Simulation summary

NpRh2Ge2 [I4/mmm] / BEEF-vdW (remark: doubtful: the cell isn't fully relaxed) / volume 18 Å³ per atom